Calculated properties

formula & symmetry & theory & calculated energy gap [eV] \\
\hline
β-silver orthovanadate & - & r2SCAN meta-GGA & 0.86 \\
AgCu₂SbS₄ & Pmn2₁ & HSE06 hybrid DFT & 0.73 \\
Fe3NiP2 & Pmc21 & r2SCAN meta-GGA & 0.00 \\
CuMg₂InS₄ & Pmn2₁ & r2SCAN meta-GGA & 1.53 \\
CaMg₂As₂ & P3̄m1 & DD-RSH-CAM with spin-orbit coupling & 2.03 \\
SrCuZnF₇ & P2₁/c & r2SCAN+U & 1.50 \\
In4AsP3 & Amm2 & r2SCAN meta-GGA & 0.72 \\
BaCdAsF & P4/nmm & HSE06 hybrid DFT & 1.65 \\